When the reaction InCp → In* + C5H5* (InCp = (cyclopentadienyl)indium) on a-HfO2 with a surface OH coverage of 6.7 per nm² (cell footprint 1.19 nm²) is calculated with optB88-vdW//r2SCAN+rVV10 (remark: not checked against measurements; one patch of a glass that a learned potential made), the adsorbed-product state energy with respect to the isolated reactants is -0.40 eV.